With r2SCAN+D3(BJ)-ATM, we obtain for RbHS [P2_1/m, no. 11] (-1.5% biaxial strain in the (010) plane) a lowest zone-center optical phonon frequency (negative if imaginary) of 34.19 1/cm, an average high-frequency dielectric constant of 2.711 and a long-wavelength refractive index n_∞ averaged over polarisation directions of 1.646.

Calculations on Cd2SiTe4 [I-42m, no. 121] with PBEsol (remark: doubtful) yield an electron effective mass m* of 0.16 m0.